Computed values

compound & case & functional & remark & result \\
\hline
dissociation of adsorbed SiBr$_3$I into SiBr$_2$I* and Br* on Si-terminated TaSi$_2$(10$\bar{1}$2) & - & optB88-vdW//rev-vdW-DF2 & the same calculation in rev-vdW-DF2 missed its lab check & activation energy from the adsorbed reactant 0.36 eV; apparent activation energy relative to the gas-phase reactant -0.28 eV \\
low-cristobalite SiO$_2$(101) carrying 4.9 single (Q³) SiOH groups per 100 Å² & reaction O-SiI3* + H → O-SiI2* + HI (ligand's removal by a hydrogen atom; following O-H* + SiI4 → O-SiI3* + HI; the grafted Si is bonded to one O of the surface), cell area 1.63 nm² & r2SCAN+rVV10 & not checked against measurements & E$_{rxn}$ (non-interacting reactants to non-interacting products) -0.14 eV; net energy change for adsorption plus surface reaction, starting from separated reactants and excluding product desorption -0.51 eV; E$_{des}$ of the gas-phase product 0.37 eV \\
the gas-phase dissociative ionization e⁻ + SnCl(NH2) → SnCl⁺ + NH2 + 2 e⁻ & - & r2SCAN-D4//ωB97X-D3(BJ) & not checked against measurements & thermochemical threshold E$_{th}$(0 K) 10.39 eV \\
a-HfO$_2$ slab with 6.7 surface OH per nm² & reaction [C5H7O2]* + Ru(tmm)(CO)3 → [C5H7O2]Ru(tmm)(CO)2* + CO (Ru(tmm)(CO)3 = tricarbonyl(trimethylenemethane)ruthenium) at a full inhibitor layer of acetylacetone (enol) (bound by Hacac + OH* → C5H7O2* + H2O; 3.3 per nm²), less one molecule per cell,, surface cell area 1.19 nm² & r2SCAN+rVV10 & not checked against measurements; one patch of a glass that a learned potential made & energy of the adsorbed products relative to the separated reactants 0.83 eV; reaction energy to the fully separated products, referenced to the separated reactants 0.98 eV \\
the aqueous oxidation of the Si-Si bond of Si(OH)3-SiH3 (a cluster model of silicon) by ClO⁻ & 3 further explicit waters, etchant at 1 mol/L, one-step oxidation & DLPNO-CCSD(T)/CBS//B3LYP-D4 plus ωB97M-V/SMD solvation & this method missed its lab check & relative Gibbs energy of the pre-reactive complex (25 °C, separated reactants as zero) 13.8 kJ/mol; Gibbs energy of the transition state relative to the separated reactants (2 Si-O bonds form, Si-Si breaks and O-Cl breaks, 25 °C) 40.0 kJ/mol; ΔG of the product complex vs. separated reactants (25 °C) -523.3 kJ/mol \\
electron-induced ion-pair dissociation of gaseous BH(OH$_2$) into H$_2$O⁺ and BH⁻ & - & B2GP-PLYP-D3(BJ)//ωB97X-D3(BJ) & not checked against measurements; a structure keeps a stray imaginary mode; the neutral has a lower form & thermochemical threshold E$_{th}$(0 K) 12.63 eV \\
MIM capacitor with TiN(001) electrodes, amorphous HfO$_2$ and amorphous SiO$_2$ dielectrics and 1.7 added O per nm² & Ti atom (bonded to 1 O at 1.70 Å and 5 N at 2.13 to 2.47 Å; bonded to the added O; 0.3 Å outside the electrode's outer plane against the amorphous SiO2) at interstitial O (2.0 Å into the amorphous SiO2 from the electrode's outer plane) in a stack & LAK ΔSCF on r2SCAN geometries & atoms' shifts narrowly missed their lab check; one small model of the interface & Ti 2p3/2 core-electron binding energy (CEBE) from the Fermi level, with one-line calibration to experiment 455.83 eV; shift in the titanium 2p binding energy from its average in the interior of the electrode in the structure without the defect 0.83 eV \\
asymmetric Σ23 high-angle grain boundary of bcc Mo, (5 $\bar{1}$4 3)/($\bar{5}$ $\bar{1}$3 6), 40.5°, hosting an O interstitial & MLIP stability rank 3/86 (rank 1 most stable), solute coverage 0.66 atoms/nm² & RPBE & not checked against measurements & segregation energy, E$_{seg}$ = E(segregated) − E(most stable site in bulk Mo) -2.31 eV \\